Computed values

crystal  symmetry  method  result
AgRhS2  R3m  DFT-r2SCAN  elastic shear modulus 28 GPa; modulus of elasticity in tension 77 GPa
Hg<sub>3</sub>CdS<sub>4</sub> (mercury cadmium sulfide)  I-42m  r²SCAN+rVV10  density ρ 6.87 g/cc; energy above the lowest-energy combination of other phases 35 meV per atom; cohesive energy (E<sub>coh</sub>) 2.33 eV atom⁻¹